Computed values

We ran r2SCAN molecular dynamics on the recoil ejection of H from the surface of surface obtained by adding 14.2 H atoms per nm² to bare W(110) (outward normal impulse on an outermost hydrogen atom bound to the surface via 3 tungsten neighbors, recoil energy 3.294 eV, one trajectory in a 0.85 nm² simulation cell at 0 K) and found that its rise of the H (at 2.21 fs) is 0.54 Å, its rise of the H (at 4.81 fs) is 1.06 Å, its rise of the H (at 8.37 fs) is 1.58 Å, its rise of the H (at 13.57 fs) is 2.07 Å and its rise of the H (at 20.56 fs) is 2.53 Å. When the recoil ejection of H from the surface of surface obtained by adding 4.7 HCl units per nm² to clean Ge(100) with p(2×2) dimer buckling (H atom 0.50 Å below the topmost atom, with 1 H-Ge bond to the surface, 3.377 eV recoil along the outward surface normal, 1.28 nm² cell, 0 K, single trajectory) is calculated with r2SCAN molecular dynamics, the rise of the H (at 2.26 fs) is 0.53 Å, the rise of the H (at 5.41 fs) is 1.05 Å, the rise of the H (at 10.36 fs) is 1.56 Å and the rise of the H (at 17.68 fs) is 2.06 Å.